Simulation summary

With rev-vdW-DF2, we obtain for one Na atom on free-standing monolayer 1H-NbS2 with two S vacancies, one in each face and as close as they can be (remark: not checked against measurements; a trap on the path costs more to leave) an energy barrier for passing through the monolayer from the landing site of 2.95 eV. With r2SCAN+rVV10, we obtain for one yttrium atom on a free-standing graphene sheet with a 21.8° tilt boundary of 5- and 7-membered carbon rings (remark: not checked against measurements) an energy barrier for passing through the monolayer from the landing site of 6.72 eV.